Simulation summary

MnV3O4 [I4/mmm] / r²SCAN+U / density ρ: 5.51 g/cm3 / ΔE vs. competing phases: 36 meV per atom
MgHf5V4F30 [R-3] / r²SCAN+U (remark: the magnetic order is undecided) / highest magnetic moment on any atom: 2.28 Bohr magnetons / μ_0M_s: 0.00 T / E(lowest non-FM order) − E(FM): -1 meV per magnetic atom